3C-SiC (space group F-43m, No. 216), Ba(C), net charge +4 e by PBEsol (remark: from a small supercell, whose images affect the defect strongly) -> on-site force constant of Ba (in any direction) 8.9 eV/Å²